DFT results

Q: What does r²SCAN give for zinc-blende GaBi?
A: The volume is 32.1 Å³/atom.

Q: What does GGA-PBEsol give for NiAl (space group C2/m) (biaxially strained by -1% in the (010) plane)?
A: The density of states within about 0.2 eV of the Fermi level is 0.506 states/eV per atom, the energy relative to the unstrained cell is 2.040 meV/atom and the mean in-plane stress, positive in tension is -2.621 GPa.

Q: What does PET-OMat-S (machine-learned potential) give for delafossite AgTaN₂?
A: The shear modulus (Hill average) is 50.70 GPa, the Young's modulus (Hill average) is 138.6 GPa, the elastic constant C11 is 321.0 GPa, the elastic constant C12 is 84.34 GPa, the elastic constant C13 is 93.70 GPa and the elastic constant C33 is 376.2 GPa.

Task: estimate the GGA-PBEsol result for Mo₅RuAl₂ (space group P4̄m2) (biaxially strained by -1.6% in the (110) plane).
Answer: volume 14.4 Å³/atom